DFT results

crystal  system  theory  remark  eigenvalue of the ¹³⁹La hyperfine interaction tensor with the smallest absolute value [MHz]  ¹³⁹La A-tensor principal component (intermediate in magnitude) [MHz]  largest-magnitude principal value of the HFC tensor A(¹³⁹La) [MHz]
hexagonal La$_{2}$O$_{3}$  complex of substitutional Hf on the La site and an O vacancy defect, charge 0, spin 1/2, on the O site with 4 La at a mean 2.39 Å, about Cs symmetry, nucleus: La with 7 O at 2.37 to 2.78 Å, 3.86 Å from the atom with the most spin  HSE  hardly checked against measurements for such a metal; this charge is never the stable one; the orbital term is left out, and may be large; the isotropic part lacks core polarization  -5.02  -11.0  -12.5